Simulation summary

When the gas-phase reaction Co(acac)(C4H6) → Co(C4H6) + acac (C4H6: butadiene, acac: acetylacetonato) is calculated with PBE0-D3(BJ) (remark: a ground state's spin is unsure), the smallest Co-O interatomic distance to the leaving ligand in the reactant is 1.887 Å, the largest Co-O separation between the centre and the leaving ligand in the reactant is 1.982 Å, the total Wiberg-Mayer bond order to the dissociating ligand is 0.60, the q_Bader(LG), reactant (LG = leaving group) is -0.72 e and the De to unrelaxed fragments is 502 kJ/mol.